DFT results

| formula | system | theory | remark | core-level N 1s binding-energy shift (relative to N bonded to 2 C and Hf in gaseous Hf(NEt2)4) [eV] | initial-state part of the N 1s shift (relative to N bonded to 2 C and Hf in gaseous Hf(NEt2)4) [eV] | final-state (screening) part of the N 1s shift (relative to N bonded to 2 C and Hf in gaseous Hf(NEt2)4) [eV] |
|---|---|---|---|---|---|---|
| α-cristobalite SiO<sub>2</sub>(101) slab with single (Q3) silanols at a coverage of 4.9 nm⁻² | N atom (in C8H21HfN2O; bonded to 2 C and Hf; one of 2 alike) of the adsorbed product of the step O-Hf(NEt2)3* + H2O → O-Hf(NEt2)2(OH)* + HNEt2 (earlier: Hf(NEt2)4 binds at O-H and loses NEt2 as HNEt2), coverage 0.61 per nm² | r2SCAN ΔSCF on r2SCAN+rVV10 geometries | not checked against measurements; the product may have lower forms | 0.11 | 0.50 | -0.39 |